r2SCAN+rVV10 predicts that Tl(0001)/corundum-structured Al<sub>2</sub>O<sub>3</sub>(01−12) (remark: this method failed a lab check: a work of adhesion's change between two substrates) has a work of separation of 0.520 J/m^2, a work of adhesion W<sub>ad</sub> (at most 2γ_metal) of 0.521 J/m^2 and a Young–Dupré contact angle of 83.6 °.
r2SCAN+rVV10 predicts that RuSi(110) (P2<sub>1</sub>3)/InSb(110) (F-43m) has a work of separation of 1.97 J/m^2, a minimum distance across the interface d<sub>min</sub> of 2.74 Å and an interface dipole barrier of 1.27 eV.
r2SCAN+rVV10 predicts that CaB<sub>2</sub>O<sub>4</sub>(001) (Pbcn)/CaSe(100) (Fm-3m), coincidence cell 2 has a work of separation of 0.575 J/m^2, a minimum distance across the interface d<sub>min</sub> of 2.36 Å and an interface dipole barrier of -0.336 eV.
r2SCAN+rVV10 with HSE06 band edges predicts that Lu<sub>2</sub>Ti<sub>2</sub>O<sub>7</sub>(110) (Fd-3m) covered by CdS(110) (F-43m) has a VBO (film relative to the substrate) of 1.21 eV and a CBO (film relative to the substrate) of -0.955 eV.